amorphous MoO3 with an OH density of 4.1 nm⁻², as a model of native Mo oxide, HfCl4 adsorbed on a full inhibitor layer of ethanol (bound by EtOH + OH* → C2H5O* + H2O; 3.4 per nm²), 10 Pa gas pressure, 1.46 nm² cell by transition-state theory on HSE06-D3(BJ)//r2SCAN+rVV10 (remark: not checked against measurements; one patch of a glass that a learned potential made; with estimated vibrations) → common logarithm of the fraction of sites occupied by the intact molecule at equilibrium at 250 °C, disregarding reactions 0.0
amorphous Al2O3 with 7.2 OH per nm², reaction O-H* + AlMe2(OiPr) → O-AlMe2* + iPrOH (AlMe2(OiPr) = isopropoxodimethylaluminium) at a full inhibitor layer of (dimethylamino)trimethylsilane (bound by SiMe3(NMe2) + H* → SiC3H9* + C2H7N; 2.7 per nm²), 1.11 nm² cell by optB88-vdW//r2SCAN+rVV10 (remark: not checked against measurements; one patch of a glass that a learned potential made; the slab has a lower form; the top may be a constrained point on the way into the layer) → ETS relative to the separated reactants -0.33 eV, activation energy Ea referenced to the adsorbed state 1.03 eV
a-HfO2 slab with 6.7 surface OH per nm², reaction O-H* + Hf(OiPr)4 → O-Hf(OiPr)3* + iPrOH (Hf(OiPr)4 = tetraisopropoxohafnium) at a full inhibitor layer of bis(dimethylamino)dimethylsilane (bound by SiMe2(NMe2)2 + H* → SiC4H12N* + C2H7N; 1.7 per nm²), less one molecule per cell,, surface cell area 1.19 nm² by r2SCAN+rVV10 (remark: one patch of a glass that a learned potential made) → shorter reacting H-O distance at the transition state 1.18 angstrom, longer of the two H-O distances involved in the reaction at the transition state 1.25 angstrom, shorter reacting Hf-O distance at the transition state 2.18 angstrom, longer of the two Hf-O distances involved in the reaction at the transition state 2.23 angstrom
Ru(0001) (clean surface), reaction Co(CO)3(NO) → Co(CO)2(NO)* + CO* at a full inhibitor layer of (dimethylamino)trimethylsilane (bound by SiMe3(NMe2) → SiC5H14N* + ½ H2; 1.9 per nm²), surface cell area 1.57 nm² by optB88-vdW//r2SCAN+rVV10 (remark: not checked against measurements; the inhibitors move aside, over an unknown barrier) → reaction energy before product desorption, relative to the separated reactants -3.07 eV
W(110) (clean surface), reaction [C4H9S]* + HfCl4 → Cl* + [C4H9S]HfCl3 at a full inhibitor layer of butanethiol (bound by BuSH → C4H9S* + ½ H2; 6.1 per nm²), 10 Pa gas pressure, 1.48 nm² cell by transition-state theory on r2SCAN+rVV10 (remark: not checked against measurements; from a constrained structure, not a true saddle; the top may be a constrained point on the way into the layer; with estimated vibrations) → log10 A (s⁻¹), reaction from the adsorbed state, 250 °C 11.6, lg(k/s⁻¹) for the reaction starting from the adsorbed state, 250 °C -25.8
m-ZrO2(-111) hydroxylated with 4.5 bridging OH nm⁻², reaction MoO2(acac)2 → MoO2(acac)* + acac* (MoO2(acac)2 = bis(acetylacetonato)dioxomolybdenum), surface cell area 1.33 nm² by ωB97M-V//r2SCAN+rVV10 (remark: r2SCAN+rVV10 missed its lab check on barriers; a lower path may exist; the saddle may be that of another motion) → ETS relative to the separated reactants -1.11 eV
amorphous SiO2 with 4.1 OH per nm², reaction O-H* + LaCp3 → O-La(C5H5)2* + CpH (LaCp3 = tris(cyclopentadienyl)lanthanum) at a full inhibitor layer of (dimethylamino)trimethylsilane (bound by SiMe3(NMe2) + H* → SiC3H9* + C2H7N; 2.8 per nm²), 1.45 nm² cell by optB88-vdW//r2SCAN+rVV10 (remark: not checked against measurements; a spectator ligand has slipped on or left its metal; one patch of a glass that a learned potential made; the slab has a lower form) → ETS relative to the separated reactants 1.78 eV, ΔETS = ETS(with inhibitor) − ETS(without inhibitor), best site on each surface 2.91 eV, reaction energy before product desorption, relative to the separated reactants 1.29 eV
clean TiN(100), reaction Mo(CO)6 → Mo(CO)5* + CO* at a full inhibitor layer of methanethiol (bound by MeSH → CH3S* + ½ H2; 6.2 per nm²), less one molecule per cell,, 10 Pa gas pressure, 1.78 nm² cell by transition-state theory on r2SCAN+rVV10 (remark: not checked against measurements; the product can fall back, so it assumes a further step that takes 1 s; with estimated vibrations) → log10 of the net rate per site in s⁻¹ at 150 °C, ignoring competing reactions -18.2, log10 of the net rate per site in s⁻¹ at 250 °C, ignoring competing reactions -17.8, log10 of the net rate per site in s⁻¹ at 350 °C, ignoring competing reactions -17.4
bare Cu(111), reaction [C6H6N]* + NiCp2 → C5H5* + [C6H6N]Ni(C5H5) (NiCp2 = bis(cyclopentadienyl)nickel) at a full inhibitor layer of aniline (bound by aniline → C6H6N* + ½ H2; 5.4 per nm²), less one molecule per cell,, 1.48 nm² cell, gas at 10 Pa by transition-state theory on r2SCAN+rVV10 (remark: not checked against measurements; a higher saddle may lie on the way; a lower path may exist; an inhibitor lifts off the surface, over an unknown barrier; from a constrained structure, not a true saddle; with estimated vibrations) → log10 of the net rate per site in s⁻¹ at 150 °C, ignoring competing reactions -31.1, log10 of the net rate per site in s⁻¹ at 250 °C, ignoring competing reactions -25.1, log10 of the net rate per site in s⁻¹ at 350 °C, ignoring competing reactions -21.0
amorphous Si3N4 with 4.3 NH2 and 4.3 NH per nm², reaction [C7H5O2]* + Hf(NMe2)4 → NMe2* + [C7H5O2]Hf(NMe2)3 (Hf(NMe2)4 = tetrakis(dimethylamido)hafnium) at a full inhibitor layer of benzoic acid (bound by PhCOOH + NH2* → C7H5O2* + NH3; 4.3 per nm²), less one molecule per cell,, 1.16 nm² cell by HSE06-D3(BJ)//r2SCAN+rVV10 (remark: not checked against measurements; from a constrained structure, not a true saddle; its edge-sharing tetrahedra may be unusually reactive; one patch of a glass that a learned potential made; the slab has a lower form) → ETS relative to the separated reactants 3.90 eV, activation energy Ea referenced to the adsorbed state 4.73 eV